Computed values

1. Hf_W + H adatom pair in a suspended 2H-WSe₂ monolayer: HSE06 (remark: the same atoms are lower as another defect; a lower bound, as the guest's own compounds aren't counted; not checked against measurements) energy of formation of the charge-neutral defect in tungsten-rich conditions, using hcp Hf as the Hf source and H₂ gas as the H source -0.31 eV, energy of formation of the charge-neutral defect in selenium-rich conditions, using hcp Hf as the Hf source and H₂ gas as the H source -2.25 eV